Computed values

Crystal & Symmetry & Case & Theory & Remark & Result \\
\hline
SiH3SiH2* on hfac-precovered Rh(111) (1.3 hfac/nm²) & - & 1.57 nm² cell, hfac: hexafluoroacetylacetonate & optB88-vdW//rev-vdW-DF2 & the same calculation in rev-vdW-DF2 missed its lab check on clean surfaces & ΔE_form (ref. SiH4(g) and H2(g)) -2.49 eV \\
bilayer of GaSe-type Ga2SSe (S-Ga-Ga-Se from the bottom) on PtSe2 in AbC BccB stacking & - & sites lettered from the bottom, anions in capitals, strained to a common lattice & rev-vdW-DF2 & not checked against measurements & VBM energy with the top-side vacuum level set to zero -5.457 eV; energy of the conduction band bottom with the top-side vacuum level set to zero -4.210 eV \\
bare RuO2(110) surface & - & ordered monolayer of the thiol C4H10S (R-SH → RS* + H*, R = butyl, H* on a surface anion), 3.4 molecules per nm², 2 per cell & BEEF-vdW on rev-vdW-DF2 geometries & not checked against measurements; r2SCAN+rVV10's magnetism here may be an artefact & φ (uncoated substrate) 5.78 eV \\
hexagonal Ti & P63/mmc, no. 194 & open ledge with line direction [1-100] on the (0001)-oriented surface, unreconstructed, one layer high & r2SCAN+rVV10 on rescaled PBEsol geometries & this method missed its lab check; run without spin, though a magnetic state lies lower & step line tension ratio to the close-packed steps (alternately A and B) 1.19; isolated-step energy per unit length (extrapolated from terrace widths of 2.9 to 8.0 Å) 86.9 meV/Å \\
ZnO (zinc oxide) & - & Cu_Zn–Li_Zn pair, charge 0, spin 1, about Cs symmetry, nucleus: O with 1 Cu at 1.85 Å, 2 Zn at 1.97 Å and 1 Li at 2.17 Å, 1.85 Å from the atom with the most spin & HSE06 & - & a_iso(¹⁷O) -18.2 MHz; ¹⁷O dipolar hyperfine coupling T (A∥ = a_iso + 2T) -21.9 MHz; quadrupolar coupling constant χ of oxygen-17 -5.05 MHz; quadrupolar asymmetry parameter ηQ 0.72; spin density integrated over the atom's Voronoi cell 0.315 electrons; s-projected spin magnetization within the atom's PAW sphere 0.007 electrons \\
β-Si3N4 & P63/m & vanadium (V, which isn't a vacancy) on Si's site, charge -2, spin 3/2, about Cs symmetry, nucleus: N with 2 Si at 1.63 to 1.65 Å and 1 V at 1.98 Å, 1.98 Å from the atom with the most spin, mean of 2 alike & HSE06 & - & isotropic hyperfine parameter A_iso of ¹⁴N -3.21 MHz; ¹⁴N dipolar HFCC A_dip (A∥ = A_iso + 2A_dip) 0.29 MHz; ¹⁴N nuclear quadrupole coupling constant 1.33 MHz; quadrupolar asymmetry parameter ηQ 0.24; spin density integrated over the atom's Voronoi cell 0.053 electrons; s-projected spin magnetization within the atom's PAW sphere -0.003 electrons \\
single Au atom adsorbed at an A-type, square-microfaceted step of Pt(111) & - & - & transition-state theory on r2SCAN+rVV10 with PBEsol's prefactor & this method missed its lab check on barriers; the slab's magnetism may be an artefact & hopping rate per path along the step edge, at its foot, at 25 °C 7200 s⁻¹; hopping rate per path along the step edge, at its foot, at 100 °C 380000 s⁻¹; hopping rate per path along the step edge, at its foot, at 250 °C 3.6e+07 s⁻¹; hopping rate per path along the step edge, at its foot, at 400 °C 4.4e+08 s⁻¹ \\
bare (110) surface of In0.5Ga0.5As & - & etch step *AsH2 + *AsH → *As + AsH3(g) (AsH3 forming from AsH2 and a neighbouring AsH; once the site has reacted with 3 HBr), 1.46 nm² cell & r2SCAN+rVV10 & its k-points omit Γ, so the gap may be too wide; the alloy is an ordered stand-in; the initial surface may have a lower form & vacuum-referenced highest occupied eigenvalue of the slab prior to the step -6.05 eV; energy of the lowest unoccupied state of the initial slab, referenced to vacuum -4.38 eV \\
amorphous ternary oxide containing gallium and zinc in a mole ratio of 1 to 5 & - & O atom (bonded to 1 Ga and 2 Zn at 1.83 to 1.98 Å) (the higher in coupling of 2 such), defect-free, quenched sample 5 & LAK on r2SCAN geometries & such values missed their lab check; a learned potential made the glass; the sign means little, as η is near 1 & C_Q(¹⁷O) 4.09 MHz \\
amorphous ternary oxide containing indium and gallium in a mole ratio of 1 to 5 & - & O atom (neighbours Ga at 1.90 Å (which has 4 O), Ga at 1.98 Å (4 O), Ga at 2.01 Å (4 O); 1.87 Å from the defect) at an O vacancy (charge +2; the missing O was bonded to 3 Ga; nearest metals Ga at 1.8 Å, Ga at 1.9 Å, Ga at 3.3 Å, Ga at 3.5 Å and Ga at 3.6 Å) & LAK on r2SCAN geometries & such values missed their lab check; a learned potential made the glass; includes a lasting rearrangement of the glass & C_Q(¹⁷O) 7.16 MHz; ηQ 0.36 \\
Cu(111) clean surface & - & reaction F* + BF2* → BF3 (ligand's removal by a reducing agent's fragment; following BF3 → BF2* + F*; the grafted B is bonded to two Cu of the surface), 0.88 nm² cell & transition-state theory on rev-vdW-DF2//r2SCAN+rVV10 & not checked against measurements & base-10 logarithm of the barrier-crossing rate constant in s⁻¹ at 100 °C 9.6; base-10 logarithm of the barrier-crossing rate constant in s⁻¹ at 200 °C 10.2; base-10 logarithm of the barrier-crossing rate constant in s⁻¹ at 300 °C 10.6; base-10 logarithm of the barrier-crossing rate constant in s⁻¹ at 400 °C 10.9 \\
bare 4H-SiC(11-20) surface & - & etch step XeF2(g) → F (on 1 Si) + XeF (on 1 C) (XeF2 breaking its Xe-F bond), 1.07 nm² cell & ωB97M-V//r2SCAN+rVV10 & not checked against measurements & E(product) − E(separated reactants) -4.14 eV \\
supported Pd_3 cluster on bare ZrN(100) & - & lowest form found, unreacted with the surface & PBEsol & the same calculation in r2SCAN+rVV10 missed its lab check; the flat form isn't level & −E_form per atom of the adsorbed cluster, relative to isolated adatoms (positive = stable) 0.40 eV; E_(N−1) + E1 − EN (adsorbed clusters and isolated adatom) 0.50 eV; formation energy per metal atom (reference: bulk metal) 0.71 eV; cluster binding energy per atom with respect to atoms in vacuum (> 0 if bound) 3.74 eV \\
[Ce(C4H2O4)(H2O)8]⁺ cation in water & - & capped square antiprismatic, doublet, ligand bound by 1 carboxyl O; ligand, in any protonation state: maleate & ωB97M-V/SMD//B3LYP-D4 with no outer waters & - & IAO charge on Ce 1.45 e; intrinsic atomic orbital charge on the maleate ligand -1.46 e; average intrinsic atomic orbital (IAO) charge per coordinated water molecule 0.13 e; partial charge on the most positive H atom from intrinsic atomic orbital analysis 0.426 e; Ce spin population 1.01 \\
MgO (magnesium oxide) & - & point defect Co_Mg, charge 0, spin 3/2, about D2h symmetry, nucleus: O with 5 Mg at 2.08 to 2.10 Å and 1 Co at 2.13 Å, 2.13 Å from the atom with the most spin, mean of 4 alike & HSE06 & - & ¹⁷O principal hyperfine coupling constant (smallest in magnitude) -8.56 MHz; ¹⁷O A-tensor eigenvalue of intermediate magnitude -9.59 MHz; ¹⁷O HFC principal value Aii (greatest in magnitude) -17.4 MHz; core spin-polarisation contribution to A_iso(¹⁷O) 1.83 MHz \\
amorphous ternary oxide containing gallium and zinc in a mole ratio of 5 to 1 & - & O atom (bonded to 3 Ga; 3.98 Å from the defect) at interstitial H (charge -1; as a hydroxyl; nearest metals Ga at 2.3 Å, Ga at 2.5 Å, Ga at 2.6 Å, Zn at 2.7 Å and Ga at 2.9 Å) & r2SCAN & such values missed their lab check; a learned potential made the glass; metals trap two of the electrons & C_Q(¹⁷O) 6.19 MHz; ηQ 0.38 \\